Formula, System, Functional, Remark, Solution energy (taking up NH3 and giving off H2O) [eV per N], Change on doping in the vacuum-level step (face near the dopants minus far face) [eV]
isolated slab with 6 metal-atom layers built from bulk antipolar Pbca HfO2 in the (001) orientation, "indexed on a 10.0 × 5.2 × 5.0 Å cell, bare, doped with 2 N for O and 1 O vacancy per 52 Å² cell, dopants in the second cation layer", r2SCAN+rVV10, not checked against measurements; includes a move of the O vacancy to the surface, 2.720, -0.12